crystal; symmetry; functional; average volume per atom [Å3/atom]
triclinic Ba6Bi2O11; No. 1; DFT-r2SCAN; 18.6